DFT results

r²SCAN+U run on Cs2LiMo3F12 (R-3m) finished: average Bader volume per Cs atom = 39.4 Å3, average Bader volume per Li atom = 3.0 Å3, average Bader volume per Mo atom = 12.9 Å3, average Bader volume per F atom = 15.5 Å3
DFT-r2SCAN run on Fe2Pt8Au (C2/m) finished: average Bader volume per Fe atom = 9.4 Å3, average Bader volume per Pt atom = 16.4 Å3, average Bader volume per Au atom = 16.1 Å3
DFT-r2SCAN run on La5Au2Sb (I4/mcm) finished: average Bader volume per La atom = 27.1 Å3, average Bader volume per Au atom = 34.4 Å3, average Bader volume per Sb atom = 43.2 Å3
DFT-r2SCAN run on CaY2Si2 (P4/mbm) finished: average Bader volume per Ca atom = 14.6 Å3, average Bader volume per Y atom = 19.8 Å3, average Bader volume per Si atom = 31.7 Å3
DFT-r2SCAN run on BaRhAsO6 (P312) finished: average Bader volume per Ba atom = 25.7 Å3, average Bader volume per Rh atom = 10.5 Å3, average Bader volume per As atom = 6.0 Å3, average Bader volume per O atom = 14.3 Å3
r²SCAN+U run on Cs2NpO2Cl4 (C2/m) finished: average Bader volume per Cs atom = 38.3 Å3, average Bader volume per Np atom = 15.9 Å3, average Bader volume per O atom = 19.5 Å3, average Bader volume per Cl atom = 33.6 Å3
r²SCAN+rVV10 run on C10H18AuClCuN4O4 (C2221) finished: average Bader volume per Cl atom = 5.4 Å3
DFT-r2SCAN run on AgAu6Sn (P-6m2) finished: average Bader volume per Ag atom = 15.6 Å3, average Bader volume per Au atom = 18.8 Å3, average Bader volume per Sn atom = 16.4 Å3
DFT-r2SCAN run on Zr2CoCu (Fm-3m) finished: average Bader volume per Zr atom = 15.1 Å3, average Bader volume per Co atom = 19.6 Å3, average Bader volume per Cu atom = 18.2 Å3
DFT-r2SCAN run on NdIrP (I41md) finished: average Bader volume per Nd atom = 18.3 Å3, average Bader volume per Ir atom = 22.8 Å3, average Bader volume per P atom = 18.6 Å3
DFT-r2SCAN run on HoOs2Si2 (I4/mmm) finished: average Bader volume per Ho atom = 15.2 Å3, average Bader volume per Os atom = 21.7 Å3, average Bader volume per Si atom = 12.0 Å3
DFT-r2SCAN run on Mg3RuRh2Ga3 (P-62m) finished: average Bader volume per Mg atom = 5.6 Å3, average Bader volume per Ru atom = 21.5 Å3, average Bader volume per Rh atom = 25.4 Å3, average Bader volume per Ga atom = 16.8 Å3
DFT-r2SCAN run on Hf6AgAs2 (P-62m) finished: average Bader volume per Hf atom = 17.5 Å3, average Bader volume per Ag atom = 23.0 Å3, average Bader volume per As atom = 24.5 Å3
r²SCAN+rVV10 run on BaNiAs (Pnma) finished: average Bader volume per Ba atom = 28.3 Å3, average Bader volume per Ni atom = 16.8 Å3, average Bader volume per As atom = 29.7 Å3
DFT-r2SCAN run on FeNi6Pt2 (C2/m) finished: average Bader volume per Fe atom = 10.3 Å3, average Bader volume per Ni atom = 10.7 Å3, average Bader volume per Pt atom = 16.1 Å3
DFT-r2SCAN run on AuTaS2 (P63/mmc) finished: average Bader volume per Au atom = 23.1 Å3, average Bader volume per Ta atom = 13.2 Å3, average Bader volume per S atom = 19.0 Å3